Computed values

Within DFT-PBEsol, Ba4AsCl5 (Immm, orthorhombic) is found to have an ε(0) of 10.0.
Within DFT-PBEsol, Cd3Mg3S4Se2 (P3m1) is found to have an ε(0) of 8.2.
YCuOSe (P4/nmm, tetragonal) (at p = 7.5 GPa) was studied in N12, where its ε(0) equals 16.2.
Within DFT-PBEsol, HgBe5S3Se3 (P3m1, trigonal) is found to have an ε(0) of 9.9.
When Li2SiO3 (Cmc21) is measured, the static permittivity is 6.7 (1 kHz to 10 MHz). Li2SiO3 (Cc, monoclinic) was studied in DFT (r2SCAN), where its ε(0) equals 5.8.
Sr3Ca2ZnN3Cl3 (Cm, monoclinic) was studied in DFT (r2SCAN), where its ε(0) equals 11.8.
Within DFT-PBEsol, Ag6P2O6SeS (R3, rhombohedral) (remark: doubtful) is found to have an ε(0) of 11.0.
ordered Cs0.5Na0.5MgAs (P4mm, tetragonal) was studied in DFT-PBEsol (remark: doubtful), where its ε(0) equals 13.7.
In the lab, unstrained ZnTiO3 (R-3) shows a static permittivity of 19 (ceramic, at 10 GHz). LN-type ZnTiO3 (ε_[0001] = -3%, uniaxial) was studied in DFT (r2SCAN), where its ε(0) equals 37.3.
As measured, MoO3 (Pnma) has a static permittivity of 17 (at 1 kHz). Within DFT-PBEsol, MoO3 (P63, hexagonal) is found to have an ε(0) of 18.7.
Within DFT (r2SCAN), BaCu2SiS4 (I-42m, tetragonal) (at the lattice parameters of SrCu2SiS4) is found to have an ε(0) of 9.6.
Within DFT-PBEsol, Pb2CdS2Se (P-3m1, trigonal) (remark: doubtful) is found to have an ε(0) of 85.9.
Within DFT-PBEsol, Al5C3N (P63mc, hexagonal) (+2% (0001) biaxial strain, out-of-plane dimension fixed) is found to have an ε(0) of 16.6.
Ba6Se3TeS2 (C2/m, monoclinic) (-1% biaxial strain parallel to (001)) was studied in DFT-PBEsol, where its ε(0) equals 14.8.
In2AlBP4 (I-42m, tetragonal) was studied in r²SCAN+D3(BJ), where its ε(0) equals 11.9.
LiLaTe2 (R-3m, rhombohedral) was studied in r²SCAN+D4, where its ε(0) equals 21.0.